Computed values

At the r2SCAN meta-GGA level, TaTiC2 (space group R3m) shows a formation energy of -0.3 eV per atom.